Computed values

GGA-PBEsol gives Au2InBi (P4/mmm) (under uniaxial strain of -2.25% in the [100] direction, other dimensions fixed) (remark: doubtful) an E_strain of 4.152 meV per atom.
SevenNet-0 (machine-learned potential) predicts that VPd3 (P6_3/mmc) (biaxial ε∥ = +0.75%, (0001) plane) has an E_strain of 1.257 meV per atom and an average in-plane normal stress (+ tensile, − compressive) of 1.795 GPa.